| Crystal | Case | Functional | Remark | Result |
|---|---|---|---|---|
| Ta2O5 with an amorphous structure | reaction Ta-O + H2S → Ta-SH + H-O of one molecule with one Ta-O bond, single site chosen for a low-energy product: bond length 1.94 Å, Ta under attack with 6 O neighbors, departing O with 2 Ta neighbors and a bond angle of 133° | transition-state theory on r²SCAN+rVV10 | not checked against measurements; a learned potential made the glass; other bonds change too; includes the molecule's move from another atom, where it may react more easily; the attacked bond doesn't fully break; a higher saddle may lie on the way; no tunnelling or back reaction | log10 of the pre-exponential factor in s⁻¹ at 25 °C, including the zero-point contribution 13.7; log10 of the pre-exponential factor in s⁻¹ at 400 °C, including the zero-point contribution 13.3; log10 of the pre-exponential factor in s⁻¹ at 900 °C, including the zero-point contribution 13.2 |
| amorphous InGaZnO4 of low density (5.53 g/cm³) | Zn atom (neighbours O at 1.94, 1.97, 1.99 and 2.10 Å; nearest metal Zn at 2.93 Å; 3.66 Å from the defect) at interstitial H (charge +1; as a hydroxyl; nearest metals Ga at 2.3 Å, Zn at 2.3 Å, Zn at 2.7 Å, Ga at 2.8 Å and In at 3.0 Å) | LAK ΔSCF on r²SCAN geometries | not checked against measurements; a learned potential made the glass; without the cell's charged background, about 0.2 eV higher per unit of positive charge | Zn 2p core-level binding energy shift relative to the Zn average in the defect-free film 0.55 eV |
| Ge(110) covered with hydrogen except at the reacting site | band of the bend of GeH bonded to three Ge (2 modes per cell) beside the reacting site before the step SiH2Cl2(g) → SiHCl2* + H* (at two bonded surface atoms (bare Ge and bare Ge)), supercell cross-section 1.4 nm² | PBEsol | not checked against measurements | infrared band strength per cell for out-of-plane polarisation 1.2 km/mol |
| gas-phase dissociation CrO2(OH)(OiPr)⁻ → CrO(OH)(OiPr) + O⁻ | - | ωB97M-V//ωB97X-D3(BJ) | not checked against measurements; the double hybrid and the other functionals disagree | reaction energy for dissociation at 0 K 5.40 eV |
| wurtzite AlN | pair made of Be incorporated on the Al sublattice and a N vacancy, total magnetic moment 0 μB for q = 0 and 1 μB for q = -1 | r²SCAN + one-dimensional multiphonon theory with HSE06 coupling | such values missed their lab check badly, and real capture can be far faster | electron-capture cross section of the 0 charge state at 300 K, direct multiphonon process 2.6e-16 cm² |
| bare (100) surface of MgO | ordered monolayer of the sulfonic acid C10H5F17O3S (R-SO3H → RSO3* + H*, R = 1H,1H,2H,2H-perfluorodecyl, H* on a surface anion), packing density 3.25 molecules/nm², 2 per supercell | BEEF-vdW on rev-vdW-DF2 geometries | not checked against measurements | energy of reaction per attached molecule starting from the unfunctionalised substrate and the gas (negative if downhill) -2.71 eV |
| a free-standing (111) film of 5 cation layers cut from polar orthorhombic (Pca21) Hf0.5Zr0.5O2 | polar axis c, Hf and Zr in alternate planes, with 4 H2O taken up on each face and 1 × (H⁺ taken off on the positive face and H⁺ added on the negative face) per 45 Å² cell | r²SCAN+rVV10 | not checked against measurements | tension-positive surface stress at right angles to the cell's 7.14 Å side 0.74 N/m |
| SiO2 on GaN(1-100) | Si atom (bonded to 3 O at 1.58 to 1.71 Å and 1 N at 1.82 Å; 2.7 Å from the defect's centre; 0.9 Å into the amorphous SiO2 from the interface) at an O vacancy (charge +2; 1.4 Å into the amorphous SiO2 from the interface) in a stack | HSE06 ΔSCF | atoms' shifts narrowly missed their lab check; one small model of the interface; the frozen core made Si's shifts 12% too large in test molecules | Si 2p binding energy shift relative to the average inside the defect-free amorphous SiO2 0.49 eV |
| P diffusion along the Σ5 (310)[001] symmetric tilt grain boundary in fcc Ir | - | PBEsol | the same calculation in r2SCAN missed its lab check | energy of substitutional P above the most favourable P configuration there 0.75 eV; ΔE of the P interstitial or interstitialcy vs. the most stable P configuration there 0.00 eV |
| diffusion of the pair of substitutional Mg and a vacancy on Si sites along the coincidence interface of tetragonal MoSi2(110) with Ti-terminated TiN(111) | lattices matched 4:9 by surface cells, in-plane rotation 0.1°, TiN lattice strained to fit by 0.9% and 0.6% | PBEsol | the same calculation in r2SCAN missed its lab check; an idealized interface | migration activation energy Ea,m parallel to [-111] 2.09 eV; in-plane hopping barrier perpendicular to [-111] 2.09 eV; migration barrier along the easiest direction, referenced to bulk 1.25 eV |
| Pt(111) with a quarter monolayer of O adsorbed at fcc hollows in a (2×2) pattern | C atom (in C9H15Pt; bonded to 3 H and Pt; 4.4 Å above the adsorbate-free surface's top heavy atom; one of 2 alike) of the adsorbed product of the step Pt(MeCp)Me3 → C9H15Pt* + H* (Pt(MeCp)Me3 dissociates at a C-H bond of the ring's methyl), θ = 0.94 nm⁻² | PBEsol ΔSCF on r²SCAN+rVV10 geometries | its lab check passed, but had no case like this; the program warned about the relaxation's electronic state; the product may have lower forms; a charge-transfer final state, so the main line may lie higher | C 1s core-level binding energy relative to EF (calibrated against one experimental peak) 283.72 eV |
| aqueous-phase Ge-O bond scission by HF in the SiGe oxide model cluster Ge(OH)3-OSiH3 | no extra explicit waters, [etchant] = 1 mol/L, by an associative mechanism | ωB97M-V/SMD//B3LYP-D4 | this method missed its lab check | Gibbs free energy of activation ΔG‡ at 25 °C for the greatest climb from the reactants or any previously reached minimum 82.1 kJ mol⁻¹; log10(k_Eyring/s⁻¹) per bond at 25 °C with 1 mol/L etchant -1.6; dilute-limit log k at 25 °C (k = second-order Eyring rate constant per bond in M⁻¹ s⁻¹) 0.5 |
| In vacancy near the interface of Al2O3 on In-terminated InP(001) | 3.5 Å deep in InP, measured from interface 1 (upper cation-terminated (001) face of InP against Al2O3), 4 P neighbours | HSE06 | one site in one model; one charge is only metastable; the defect moves or rebonds away from this site; this method missed its lab check; includes rebonding | ΔQ between the relaxed geometries of charge states 0 and -3 23.3 amu^½ Å |
| low quartz (SiO2) | pair made of As incorporated on the Si sublattice and Ga incorporated on the Si sublattice, charge +1, spin 1/2, about C1 symmetry, nucleus: As with 4 O at 1.65 to 1.68 Å, part of the defect, 4.39 Å from the atom with the most spin | PBEsol on HSE06 geometries | HSE06, which gave the structure, may spread the hole too far; the isotropic part lacks core polarization; in a test radical the isotropic part was over 25% off the all-electron value | ⁷⁵As isotropic hyperfine coupling constant a_iso -3.50 MHz; axial component T of the As-75 hyperfine tensor (A∥ = a_iso + 2T) 0.08 MHz |
| reactant adduct of the vapor-phase abstraction step Ti(CH3)Cl3 + SiH3 → Ti(CH3)Cl2 + SiH3Cl | spin multiplicity 2 | ωB97X-D3(BJ) | - | r(Ti–Cl) of the scissile bond 2.19 angstrom; Mayer bond order of the Ti–Cl bond broken in the reaction 1.12; Si–Cl separation for the bond created by the reaction 3.33 angstrom; Mayer bond order of the new Si–Cl bond made by the reaction 0.03 |
| clean Mo(110) surface | C atom (bonded to 3 H and Pt, and to Mo of the surface; one of 2 alike) of intact adsorbed Pt(MeCp)Me3, θ = 0.89 nm⁻² | r²SCAN ΔSCF on r²SCAN+rVV10 geometries | not checked against measurements; partly dissociated, with a bond stretched by over 18% | C 1s binding energy plus the adsorbate-free surface's work function, minus the 1s binding energy of C bonded to 3 H and Pt in gas-phase Pt(MeCp)Me3 -0.65 eV; initial-state part of the C 1s shift (relative to C bonded to 3 H and Pt in gaseous Pt(MeCp)Me3, after adding the adsorbate-free surface's work function) 1.73 eV; final-state (screening) part of the C 1s shift (relative to C bonded to 3 H and Pt in gaseous Pt(MeCp)Me3, after adding the adsorbate-free surface's work function) -2.38 eV |